Computed values

free-standing fluorite-type CeO2 (Fm-3m) nanosheet with (100) faces and 6 cation layers, top and bottom surfaces each with 1 × (3 O exchanged for 2 N) per 29 Å² cell by r2SCAN+rVV10 (remark: not checked against measurements) => cation-plane spacing d(1–2), numbered from the outermost plane, mean of top and bottom 2.556 Å, cation-plane spacing d(2–3), numbered from the outermost plane, mean of top and bottom 2.705 Å, cation-plane spacing d(3–4), numbered from the outermost plane, mean of top and bottom 2.712 Å
substrate-free brookite-type TiO2 film ((111) orientation, 4 cation layers), indexed with a = 9.2 Å, b = 5.4 Å, c = 5.1 Å, coverage of 7 H2O per 74 Å² on each surface by r2SCAN+rVV10 (remark: not checked against measurements) => cation-plane spacing d(1–2), numbered from the outermost plane, mean of top and bottom 3.470 Å, cation-plane spacing d(2–3), numbered from the outermost plane, mean of top and bottom 3.450 Å
a free-standing (112) film of 8 cation layers cut from tetragonal (P42/nmc) Hf0.5Zr0.5O2, indexed on a 3.6 × 3.6 × 5.2 Å cell, Hf and Zr in alternate planes, with 5 H2O taken up on each face per 37 Å² cell by r2SCAN+rVV10 (remark: not checked against measurements; it may have no barrier to the lower form; some molecules are loosely bound and turn easily; sensitive to the arrangement of H; only metastable) => cation interlayer distance d_1,2, counted from the higher-vacuum-level face 1.748 Å, cation interlayer distance d_2,3, counted from the higher-vacuum-level face 1.925 Å, cation interlayer distance d_3,4, counted from the higher-vacuum-level face 1.772 Å, cation interlayer distance d_4,5, counted from the higher-vacuum-level face 1.885 Å, cation interlayer distance d_5,6, counted from the higher-vacuum-level face 1.761 Å, cation interlayer distance d_6,7, counted from the higher-vacuum-level face 1.905 Å
vacuum-separated ZrO2 (101) slab containing 8 cation planes and constructed from the non-centrosymmetric orthorhombic structure (space group Pca2_1), polar axis ∥ c, 3 O removed and 3 NH put in instead at each surface of a 37 Å² cell by r2SCAN+rVV10 (remark: not checked against measurements; it may have no barrier to the lower form; only metastable) => separation of cation layers 1 and 2 (layer 1 at the face with positive polarization charge) 1.526 Å, separation of cation layers 2 and 3 (layer 1 at the face with positive polarization charge) 1.909 Å, separation of cation layers 3 and 4 (layer 1 at the face with positive polarization charge) 1.901 Å, separation of cation layers 4 and 5 (layer 1 at the face with positive polarization charge) 1.836 Å, separation of cation layers 5 and 6 (layer 1 at the face with positive polarization charge) 1.858 Å, separation of cation layers 6 and 7 (layer 1 at the face with positive polarization charge) 1.936 Å
a free-standing (001) film of 10 cation layers cut from rutile (P42/mnm) GeO2, 2×2 cell, with 8 H2O taken up on each face per 78 Å² cell by r2SCAN+rVV10 (remark: not checked against measurements) => cation-plane spacing d(1–2), numbered from the outermost plane, mean of top and bottom 1.493 Å, cation-plane spacing d(2–3), numbered from the outermost plane, mean of top and bottom 1.415 Å, cation-plane spacing d(3–4), numbered from the outermost plane, mean of top and bottom 1.452 Å, cation-plane spacing d(4–5), numbered from the outermost plane, mean of top and bottom 1.429 Å, cation-plane spacing d(5–6), numbered from the outermost plane, mean of top and bottom 1.445 Å
freestanding HfO2 membrane with (101) faces and 5 cation layers, derived from the tetragonal P42/nmc polymorph, indexed with a = 3.6 Å, b = 3.6 Å, c = 5.2 Å, O adatoms in a peroxo configuration, 4 per 45 Å² cell on each face by r2SCAN+rVV10 (remark: not checked against measurements; it may have no barrier to the lower form; only metastable) => cation-plane spacing d(1–2), numbered from the outermost plane, mean of top and bottom 3.093 Å, cation-plane spacing d(2–3), numbered from the outermost plane, mean of top and bottom 2.958 Å
a free-standing (11-20) film of 8 cation layers cut from hexagonal (P-3m1) La2O3, indexed on a 3.9 × 3.9 × 6.1 Å cell, with 2 H2O taken up on each face per 41 Å² cell by r2SCAN+rVV10 (remark: not checked against measurements) => cation-plane spacing d(1–2), numbered from the outermost plane, mean of top and bottom 2.085 Å, cation-plane spacing d(2–3), numbered from the outermost plane, mean of top and bottom 1.945 Å, cation-plane spacing d(3–4), numbered from the outermost plane, mean of top and bottom 1.988 Å, cation-plane spacing d(4–5), numbered from the outermost plane, mean of top and bottom 1.944 Å